First-principles data

## CoPd5Pb2Bi2Se4 in P1
r2SCAN meta-GGA results
density: 9.36 g/cm³
energy above competing phases: 44 meV/atom
cohesive energy: 3.62 eV/atom
states at Fermi level: 0.29 per eV per atom

## GaTaO2 (gallium tantalum oxide) in P-6m2
r2SCAN meta-GGA results
density: 8.80 g/cm³
energy above competing phases: 339 meV/atom
cohesive energy: 5.99 eV/atom
states at Fermi level: 0.39 per eV per atom

## MgZr2O5 (magnesium zirconium oxide) in C2/m
r2SCAN meta-GGA results
shear modulus: 78 GPa
Young's modulus: 198 GPa

## Cu2PtGe (copper platinum germanide) in Pmmn, nonmagnetic calculation
r2SCAN meta-GGA results
volume: 13.3 Å³/atom

## AsF5 in I4/m, (3 1 0) face
r²SCAN+rVV10 results
surface energy: 0.14 J/m2

## Al4Mo6O15 in R-3c
r²SCAN+U results
calculated least direct gap: 3.43 eV

## SiS2 in P42/nmc
vdW-DF-cx results
density: 2.47 g/cm³
energy above competing phases: 44 meV/atom
expt.: SiS2 (orthorhombic, Ibam): density = 2.02 g/cm³

## Y4CoSi2 (yttrium cobalt silicide) in Cm
r2SCAN meta-GGA results
energy of formation: -0.56 eV/atom

## NaCu2Se2 (sodium copper selenide) in Amm2
r²SCAN+rVV10 results
density: 5.23 g/cm³
cohesive energy: 3.50 eV/atom
states at Fermi level: 0.401 per eV per atom

## Ca3Zn2O5 (calcium zinc oxide) in Pmn21
r2SCAN meta-GGA results
calculated least direct gap: 1.59 eV

## LiV3Rh4Sb4 (lithium vanadium rhodium antimonide) in P-43m
r2SCAN meta-GGA results
net moment: 0.00 μB/atom

## Li5CaF7 (lithium calcium fluoride) in Cmcm
r2SCAN meta-GGA results
shear modulus: 46 GPa
Young's modulus: 114 GPa

## Hf3FeCo2N (hafnium iron cobalt nitride) in Fd-3m, j: 1.05, double counting: fixed, kelvin: 600
r²SCAN+DMFT at 600 K with J = 1.05 eV and a fixed double counting results
magnetic ions' share of the states at the poorer edge of the gap by DMFT, taken as 0 if there is no gap or a wide band sets it: 0.00 %

## Y2CrNiSi4 in Pmmn, (103) surface
r2SCAN meta-GGA results
surface energy: 1.45 J/m2

## SrMn3O4 (strontium manganese oxide) in Pmmm
r²SCAN+U results
largest atomic moment: 4.20 μB
magnetisation: 0.00 T
lead of parallel spins over the best other order: -95 meV per magnetic atom

## FrK2As (francium potassium arsenide) in P63cm
r2SCAN meta-GGA results
shear modulus: 5 GPa
Young's modulus: 13 GPa

## Fe-Pt-Be compound FePtBe2 in I4/mmm
r2SCAN meta-GGA results
shear modulus: 78 GPa
Young's modulus: 205 GPa

## Ir3BSb in P-1
r²SCAN+rVV10 results
volume: 15.5 Å³/atom

## NiScSe in P-1
r²SCAN+rVV10 results
energy of formation: -1.22 eV/atom

## Li-Co-Ni-Ga compound Li3Co4Ni3Ga8 in Cmmm
DFT (PBEsol) results
density: 7.65 g/cm³
energy above competing phases: 64 meV/atom
states at Fermi level: 0.50 per eV per atom

## ZrPd3 in Pm-3m
r2SCAN meta-GGA results
net moment: 0.00 μB/atom

## CoSO3·5H2O in P1
r²SCAN+rVV10 results
remark: the magnetic order is undecided
net moment: 0.15 μB/atom

## Hf-Nb-Ni compound HfNbNi2 in P-1
r2SCAN meta-GGA results
net moment: 0.00 μB/atom

## NaCu3Zn2Ru2O12 in Pn-3
r²SCAN+U results
net moment: 0.00 μB/atom